First-principles data

Task: estimate the PBEsol result for the (110) surface of FePt4 (I4/m) (13.0 Å film).
Answer: density of electronic states g(E) within roughly 0.2 eV on either side of the Fermi level 1.308 states/eV per atom, near-E<sub>F</sub> spin polarization -11.27 % and largest on-site spin moment 3.158 μ_B